At the PET-OMAD-S (machine-learned potential) level, ordered Mg0.5Cd0.5GeP2 (I-4) shows a volume of 22 Å³/atom.